GGA-PBEsol gives NiCo₈Ti₂Ta (space group Pmm2) (remark: doubtful: it includes the strain energy of another functional's geometry) a ΔHf of -0.28 eV atom⁻¹.

GFN1-xTB (tight binding) gives GeSi2N4 (space group Pm) (+1.5% uniaxial strain along [010]) a strain energy of 2.405 meV per atom and a uniaxial stress σ (positive in tension) of 4.393 GPa.